SnF₂O₃S₂ [P3₁21, #152] / TM (remark: doubtful: it includes the strain energy of another functional's geometry) / E_form: -1.20 eV/atom
Ag₂Zn₂AlGaSe₆ [P1, #1], -4.5% axial strain in the [010] direction / MACE-MPA-0 (machine-learned potential) / strain energy Es: 8.272 meV per atom / σ (uniaxial, tension positive): -2.229 GPa
IrAl₂BiO₈ [Cmmm, #65] / PBEsol+SOC / highest spin magnetic moment among all atomic sites: 0.045 μB
Sn₂GeTe₆ [R3̄, #148] / rev-vdW-DF2 (remark: doubtful) / electronic density of states near the Fermi level (within about 0.2 eV): 0.553 states/eV per atom
Y₃ScO₆ [R3, #146] / r²SCAN+D3(BJ)-ATM / theoretical min. direct gap: 5.229 eV
InGa4Al2N7 [R3m] / MACE-MPA-0 (machine-learned potential) / E_form: -0.67 eV/atom
MnNi₆Sn [P4/mmm, #123] / SevenNet-l3i5 (machine-learned potential) / VRH shear modulus G: 63.65 GPa / isotropic Young's modulus in the Voigt–Reuss–Hill (VRH) scheme: 169.8 GPa / elastic stiffness constant C11: 226.4 GPa / elastic stiffness constant C12: 135.3 GPa / elastic stiffness constant C13: 146.6 GPa / elastic stiffness constant C33: 225.2 GPa
Lu₂O₃ [R3̄c, #167] / DFT (PBEsol) / effective mass of electrons: 0.38 m0